Calculated properties

At the r2SCAN+rVV10 level, a rearranged form of bare β-Ga2O3(010), after adsorbing 10.2 HBr per nm² (1.37 nm² cell) (remark: a rebuilt layer, which a real surface needn't reach; from a provisional projection) shows a mean ICOHP per Br-Ga bond, added Br with 1 Ga neighbors of -6.06 eV and an ICOBI bond index of the Br–Ga bonds, averaged over added Br with Ga coordination number 1 of 0.86.